Simulation summary

According to DFT (r2SCAN), an O atom (bonded to 1 In and 3 Zn; 2.84 Å from the defect) at an O vacancy holding one H (charge +1; as H on metal; the missing O was bonded to 1 In, 1 Ga and 2 Zn; nearest metals Zn at 1.6 Å, In at 2.2 Å, Zn at 2.6 Å, Ga at 3.1 Å and In at 3.4 Å) in amorphous InGaZnO₄ quenched at 270 K/ps (remark: such values missed their lab check; a learned potential made the glass; includes a lasting rearrangement of the glass) has a quadrupole coupling C_Q of ¹⁷O of 2.38 MHz and a field-gradient asymmetry η of 0.27. At the r2SCAN on r2SCAN+rVV10 geometries level, one Ar atom in amorphous-phase SiO₂ (at one cell's bottleneck, in a ring of 7 Si and 7 O atoms, centred 2.2 Å from the nearest atom of the undisturbed glass, closest contact Ar to O 2.57 Å) (remark: not checked against measurements; a learned potential made the glass) shows a barrier to permeation (highest point of the easiest path through the glass, relative to the free gas) of 1.39 eV and a barrier to diffusion (highest point of the easiest path through the glass, relative to the lowest site) of 1.40 eV.